Computed values

Task: estimate the HSE06 on r²SCAN geometries result for an O atom (bonded to 2 In and 1 Ga; 3.74 Å from the defect) at an O vacancy holding two H (charge +2; as one H on metal and a hydroxyl; the missing O was bonded to 1 In, 1 Ga and 2 Zn; nearest metals Ga at 1.8 Å, Zn at 2.1 Å, In at 2.3 Å, Zn at 2.5 Å and Zn at 3.3 Å) in amorphous InGaZnO4 (cooled at 270 K/ps) (remark: such values missed their lab check; a learned potential made the glass).
Answer: ¹⁷O quadrupolar coupling constant C_Q 5.21 MHz